DFT results

| compound | space group | case | theory | remark | result |
|---|---|---|---|---|---|
| metathesis reaction NbH2F3 + BH3 → NbH3F2 + BH2F in the gas phase | - | - | PW6B95-D3(BJ)//ωB97X-D3(BJ) | not checked against measurements | enthalpy change from reactants to products at 298 K -25.9 kJ mol⁻¹ |
| CHCNH2 adsorbed on Al/Cu-terminated η2-CuAl(001) (axes b < c < a) | - | - | rev-vdW-DF2 | this method missed its lab check on binding energies | harmonic free energy of adsorption at 10 Pa and 200 °C -1.23 eV; harmonic free energy of adsorption at 10 Pa and 300 °C -0.95 eV; harmonic free energy of adsorption at 10 Pa and 400 °C -0.67 eV |
| V_Ga + H near the Al2O3/GaN(0001) interface | - | 0.8 Å deep in GaN, interface 1, Ga-face (0001) GaN/Al2O3 | HSE06 | one site in one model; a metastable level; includes a wider rearrangement of the stack; a broken-symmetry spin state; this method missed its lab check | Fermi level position above the GaN VBM where the stable charge state changes between +1 and 0 0.59 eV |
| amorphous gallium-zinc oxide (5:1 Ga:Zn) | - | O atom (bonded to 3 Ga; 2.80 Å from the defect) at an O vacancy holding two H (charge +2; as one H on metal and a hydroxyl; the missing O was bonded to 3 Ga; nearest metals Ga at 1.8 Å, Ga at 2.0 Å, Ga at 2.2 Å, Ga at 3.1 Å and Zn at 3.6 Å) | r²SCAN | such values missed their lab check; a learned potential made the glass | electric quadrupole coupling constant C_Q of the O-17 nucleus 5.45 MHz; electric field gradient asymmetry parameter 0.35 |
| aqueous cleavage of the Si-B bond of Si(OH)3-BH3⁻ (a cluster model of boron-doped silicon) by F⁻ | - | extra explicit H2O: 3, etchant: 1 mol/L, mechanism: dissociative | r²SCAN-D4/SMD//B3LYP-D4 | this method missed its lab check; continuum solvation is poor at so high a charge | ΔG‡ at 25 °C (maximum rise in G from the reactants or any prior minimum) 126.4 kJ mol⁻¹; log10 of the per-bond transition state theory rate in s⁻¹ at 25 °C in 1 M etchant -9.4 |
| reaction ScCp2Cl* + Si* → ScCp2* + SiCl* on Sc/Si-terminated ScSi(010) (axes c < a < b) | - | - | harmonic transition-state theory on RPBE//rev-vdW-DF2 | no saddle, and the path may rise further | log10 of the forward rate constant in site⁻¹ s⁻¹ at 200 °C and unit coverages -13.5; log10 of the forward rate constant in site⁻¹ s⁻¹ at 300 °C and unit coverages -8.9; log10 of the forward rate constant in site⁻¹ s⁻¹ at 400 °C and unit coverages -5.7 |
| clean (111) surface of iridium | - | band of the in-plane vibration of H bonded to three Ir (the lower in wavenumber of 2 such; one mode per cell) at the reacting site before the step F* + H* → HF (earlier: HF dissociates at a bond to H), 1.0 nm² surface cell | rev-vdW-DF2 | such values missed their lab check in r2SCAN+rVV10 | harmonic vibrational frequency 594 cm^-1 |
| solid In(C4H10NO)(tBu)2 (C4H10NO has SMILES CNCCC[O-]) | - | molecular crystal, space group Pbcn, 8 formula units per primitive cell, hypothetical packing copied from the Ga analogue | rev-vdW-DF2 | - | mass density 1.382 g/cm^3; shortest unit-cell edge 9.859 Å; second-shortest cell length 15.986 Å; longest cell axis length 19.351 Å |
| argutite (germania) | - | point defect Au_Ge, charge -1, spin 1, about D2h symmetry, nucleus: Au with 6 O at 2.07 to 2.08 Å, part of the defect and with the most spin | PBEsol on HSE06 geometries | transition-metal guests' couplings missed their lab check; the orbital term is left out, and may be large | isotropic hyperfine parameter a for ¹⁹⁷Au -84.8 MHz; ¹⁹⁷Au anisotropic hyperfine coupling b (A_∥ = a + 2b) -1.38 MHz |
| HZO | Pc | W_Hf–F_O center, polar orthorhombic phase, Hf and Zr in alternate (001) planes, charge +1, spin 1, on the O site with 2 Hf and 1 Zr at a mean 2.11 Å, about C1 symmetry, nucleus: O with 1 W at 2.07 Å, 2 Zr at 2.15 to 2.28 Å and 1 Hf at 2.23 Å, 2.07 Å from the atom with the most spin | r²SCAN on HSE06 geometries | in a test radical the isotropic part was over 25% off the all-electron value | isotropic ¹⁷O hyperfine constant A_iso -2.49 MHz; axial component of the ¹⁷O hyperfine tensor, (A∥ − A_iso)/2 1.88 MHz |
| aqueous cleavage of the Si-O bond of Si(CH3)(OH)2-OSiH3 (a cluster model of a low-k organosilicate) by H2O2 (keeping its O-O bond) | - | associative attack at 1 molar etchant, with 3 more water molecules included explicitly | LC-ωPBE-D3(BJ)/SMD//B3LYP-D4 | this method missed its lab check | reactant-complex free energy at 25 °C, referenced to the free reactants 22.2 kJ mol⁻¹; free-energy difference at 25 °C (first intermediate, an adduct, minus separated reactants) 104.0 kJ mol⁻¹; relative Gibbs energy of the adduct INT2 (25 °C, separated reactants as zero) 85.8 kJ mol⁻¹; free energy of the third transition state (Si-O bond breaking) with respect to the isolated reactants at 25 °C 89.0 kJ mol⁻¹; G_rel of the product complex (25 °C, reference: infinitely separated reactants) 47.1 kJ mol⁻¹ |
| alpha-quartz silica | - | Cu_i–C_O center, lowest-energy configuration for each charge state | DD-r²SCAN | the spin is unsure; not checked against measurements | relaxation volume (charge state +1, electron reservoir at the VBM) 18.0 Å3; V_rel (q = +1, E_F = CBM) 38.7 Å3 |